the gas-phase reaction Ti(CH3)2Cp2 → Ti(CH3)2Cp + Cp / CCSD(T)//PBE0-D3(BJ) (remark: not checked against measurements) / reaction enthalpy at 298 K: 348.4 kJ/mol
gas-phase reaction Al(C2H5)3 → AlH(C2H5)2 + C2H4 / ωB97M(2)//PBE0-D3(BJ) (remark: the same calculation in ωB97M-V missed its lab check) / reaction enthalpy at 298 K: 120.1 kJ/mol
vapor-phase conversion of NbBr5 and AlH3 into NbHBr4 and AlH2Br by exchange of ligands / r2SCAN-D4//ωB97X-D3(BJ) (remark: not checked against measurements) / reaction enthalpy at 298 K: -59.5 kJ/mol
gas-phase oxidative addition Ru(Me-amd)2(CO) + HCl → RuH(Me-amd)2Cl(CO), Me-amd: N,N'-dimethylacetamidinate / r2SCAN-D4//ωB97X-D3(BJ) (remark: the same calculation in ωB97M-V missed its lab check on transition metals' reaction enthalpies; a species has a lower, rearranged form) / reaction enthalpy at 298 K: -85.9 kJ/mol
vapor-phase conversion of MoF5 and BH3 into MoHF4 and BH2F by exchange of ligands / ωB97M-V//ωB97X-D3(BJ) (remark: not checked against measurements) / reaction enthalpy at 298 K: -64.2 kJ/mol / Gibbs energy of reaction at 100 °C and 1 bar: -68.6 kJ/mol / Gibbs energy of reaction at 200 °C and 1 bar: -70.0 kJ/mol / Gibbs energy of reaction at 300 °C and 1 bar: -71.3 kJ/mol / Gibbs energy of reaction at 400 °C and 1 bar: -72.7 kJ/mol
gas-phase reaction W(OEt)5 → W(OH)(OEt)4 + C2H4 / r2SCAN-D4//PBE0-D3(BJ) (remark: not checked against measurements) / reaction enthalpy at 298 K: 67.1 kJ/mol
Cl + Al(CH3)3 → HCl + Al(CH2)(CH3)2 (abstraction, gas phase) / CCSD(T)//ωB97X-D3(BJ) / reaction enthalpy at 298 K: -19.7 kJ/mol
gas-phase reaction GaMe2(NiPr2) → GaHMe2 + iPrN=CMe2 / r2SCAN-D4//PBE0-D3(BJ) (remark: not checked against measurements) / reaction enthalpy at 298 K: 110.4 kJ/mol
gas-phase oxidative addition Ru(dmbd)(CO)2 + Si2H6 → Ru(SiH3)2(dmbd)(CO)2, dmbd: 2,3-dimethylbutadiene / r2SCAN-D4//ωB97X-D3(BJ) (remark: the same calculation in ωB97M-V missed its lab check on transition metals' reaction enthalpies; the bond is only partly broken in the product) / reaction enthalpy at 298 K: -133.6 kJ/mol
gas-phase reaction ZnCl(O2CH) → ZnHCl + CO2 / PBE0-D3(BJ) (remark: not checked against measurements) / reaction enthalpy at 298 K: 51.3 kJ/mol / reaction entropy at 298 K and 1 bar: 131 J/(mol K)
gas-phase reaction Al(C2H5)2(hfac) → Al(CF2C(O)CHC(CF3)O)(C2H5) + CH3CH2F, hfac: hexafluoroacetylacetonate / CCSD(T)//PBE0-D3(BJ) (remark: not checked against measurements) / reaction enthalpy at 298 K: 102.1 kJ/mol
gas-phase reaction CH3C(O)NCH2 → CH3CO + CH2N / ωB97M(2)//PBE0-D3(BJ) (remark: not checked against measurements) / reaction enthalpy at 298 K: 310.4 kJ/mol
the gas-phase reaction SiI(CH3)3 → Si(CH3)3 + I / ωB97M-V//PBE0-D3(BJ) (remark: not checked against measurements) / reaction enthalpy at 298 K: 338.3 kJ/mol
the gas-phase silylation RhCl(CO)2 + SiHCl3 → Rh(SiCl3)(CO)2 + HCl / r2SCAN-D4//ωB97X-D3(BJ) (remark: not checked against measurements) / reaction enthalpy at 298 K: 16.5 kJ/mol
gas-phase reaction Al(iPr-amd)I2 → Al(CH3)I2 + CH3CH(CH3)NCNCH(CH3)CH3, iPr-amd: N,N'-diisopropylacetamidinate / CCSD(T)//PBE0-D3(BJ) (remark: not checked against measurements) / reaction enthalpy at 298 K: 291.6 kJ/mol
gas-phase reaction GaMe3 + NH3 → GaMe2(NH2) + CH4 / PBE0-D3(BJ) (remark: not checked against measurements) / reaction enthalpy at 298 K: -61.7 kJ/mol / reaction entropy at 298 K and 1 bar: -9 J/(mol K)